DFT results

We ran HSE on InAl3P2Sb2 [P3m1, trigonal] and found that its calculated smallest direct gap is 0.994 eV and its hole mass (harmonic mean over directions) is 0.265 m_e.
We ran HISS on AgCuF6 [P312, trigonal] and found that its lowest optical phonon at the zone centre (negative if imaginary) is 149.9 cm⁻¹.
We ran r²SCAN on CdAgPt2In2 [P-4m2, tetragonal] and found that its lowest optical phonon at the zone centre (negative if imaginary) is 62.81 cm⁻¹.
We ran GGA-PBEsol on Mo2N [P-31m, trigonal] (lattice parameters set to V2N values) (remark: without LO-TO splitting) and found that its highest zone-center phonon is 832 cm-1.
When LiAuSi2 [P-6m2, hexagonal] is calculated with HSE, the volume is 31.7 Å³/atom.
When Sr2Ca2Sb2S [I4/mmm, tetragonal] is calculated with GGA-PBEsol, the lowest optical phonon at the zone centre (negative if imaginary) is 46.98 cm⁻¹.
We ran GGA-PBEsol on TaMnRh2 [P4/mmm, tetragonal] and found that its density is 13.20 g/cm³, its mean distance to the nearest neighbour is 2.683 Å, its lattice constant a is 3.862 Å, its lattice constant c is 3.726 Å and its mean distance from the Mn site to its 12 nearest neighbours is 2.699 Å.
When Cu2ZnSiSe2Te2 [Fmm2, orthorhombic] is calculated with mTASK, the hole mass (harmonic mean over directions) is 0.342 m_e.
When HfZrO4 [I-4m2] is calculated with MS-B86bl, the calculated smallest direct gap is 4.591 eV.
We ran HSE on SrRuRhP2 [I-4m2, tetragonal] and found that its elastic constant C33 is 108.4 GPa, its elastic constant C44 is 20.93 GPa, its Poisson's ratio (Hill average) is 0.288, its longitudinal speed of sound in a polycrystal is 5.098 km/s, its transverse speed of sound in a polycrystal is 2.780 km/s and its elastic Debye temperature is 350.3 K.
We ran MACE-MPA-0 (machine-learned potential) on Ag7Cu [Fm-3m, cubic] and found that its volume is 17.4 Å³/atom.
We ran PET-OMat-S (machine-learned potential) on Ti4Pt4Pb3Si [Pmm2, orthorhombic] and found that its formation energy is -0.60 eV/atom.
We ran r²SCAN on Zr8CuAgGa2 [P422, tetragonal] and found that its formation energy is -0.28 eV/atom.
We ran r²SCAN on MgIn3O [Pm-3m, cubic] and found that its density of states within about 0.2 eV of the Fermi level is 0.412 states/eV per atom, its elastic constant C11 is 41.95 GPa, its elastic constant C12 is 56.95 GPa and its elastic constant C44 is -11.00 GPa.
When CuSiO3 [Pmma, orthorhombic] (under uniaxial strain of +3% in the [010] direction, other dimensions fixed) is calculated with r2SCAN+rVV10 (remark: not the ground state), the largest spin moment on one atom is 0.696 μB.
When Ta2Si [I4/mcm] (+2.4% biaxial strain in the (110) plane, other dimensions held) is calculated with PET-OMAD-S (machine-learned potential), the lowest optical phonon at the zone centre (negative if imaginary) is 84.10 cm⁻¹.
We ran GGA-PBEsol on GeSn10C [P3m1] and found that its bulk modulus is 46 GPa.
We ran LAK on Ta2WMo3 [Amm2, orthorhombic] (remark: doubtful: it includes the strain energy of another functional's geometry) and found that its formation energy is -0.05 eV/atom.
We ran r²SCAN on TiSiO4 [I41md, tetragonal] and found that its hole mass (harmonic mean over directions) is 1.562 m_e and its highest zone-centre vibration of the computed cell is 896.1 cm⁻¹.
We ran vdW-DF-cx on Cd2Mg3ZnTe6 [P1] and found that its calculated smallest direct gap is 1.603 eV.
When AlB3N4 [P-4m2, tetragonal] (under uniaxial strain of +3% in the [110] direction, other dimensions fixed) is calculated with HSE, the calculated band gap is 4.65 eV.
We ran PET-OMAD-S (machine-learned potential) on HgSnBiAs [I212121] and found that its highest zone-centre vibration of the computed cell is 194.1 cm⁻¹ and its energy of mixing from HgSnAs2 and HgSnBi2 in the I-42d structure is 23.10 meV/atom.
When PtAu5 [C2/m, monoclinic] (at 12 gigapascals) is calculated with PET-MAD-S 1.6 (machine-learned potential) (remark: without LO-TO splitting), the highest zone-center phonon is 179 cm-1.
When Bi2InTe3SeCl [Cm] is calculated with r²SCAN (remark: doubtful), the hole mass (harmonic mean over directions) is 0.432 m_e.
When PbGeTe4 [I422, tetragonal] is calculated with r²SCAN, the lowest optical phonon at the zone centre (negative if imaginary) is -113.3 cm⁻¹.
When PtZn3 [P-6m2, hexagonal] is calculated with MACE-MPA-0 (machine-learned potential), the formation energy is -0.21 eV/atom.
We ran PET-OMAD-S (machine-learned potential) on WP2 [Cmc21] (-2% biaxial strain in the (001) plane) and found that its energy relative to the unstrained cell is 13.92 meV/atom and its mean in-plane stress, positive in tension is -7.819 GPa.
When HfSnSi2O8 [I-4m2] is calculated with PET-OMat-S (machine-learned potential), the bulk modulus is 199 GPa.
We ran vdW-DF3-opt1 on Mg3CdO4 [Pmmm] and found that its volume is 10.5 Å³/atom.
When TaAu2Cu [P4mm, tetragonal] is calculated with WC (remark: doubtful), the mean Fermi velocity is 4.735 10⁵ m/s.
We ran r²SCAN on SrMgLa2 [Pmm2] and found that its volume is 37.1 Å³/atom.
We ran HSE on Mo3Co [Pm-3n] and found that its density of states within about 0.4 eV of the Fermi level is 0.580 states/eV per atom, its spin polarisation near the Fermi level is -2.54 % and its largest spin moment on one atom is 2.248 μB.